RPA, on RPBE's structures predicts that the (001) surface of La2Ni4CuGe3 (P-4m2) has an E_ads^RPA(CO) of -1.96 eV.
RPA, on RPBE's structures gives the (0 0 1) facet of BaRuP (#129) an E_ads^RPA(CO) of -0.65 eV.
RPA, on RPBE's structures gives the (1 1 2) facet of La₂NiIr₂ (#71) an E_ads^RPA(CO) of -2.47 eV.
RPA, on RPBE's structures gives the (1 1 0) facet of CsCl-type RhGa (sites: 1) an E_ads^RPA(CO) of -1.35 eV.